DFT results

Calculations on a molybdenum substitutional on tantalum (MoTa) in Ti₅Ta (P6̄2m) (1 in 6) with GGA-PBEsol yield a density of states within about 0.4 eV of the Fermi energy of 1.422 states/eV per atom.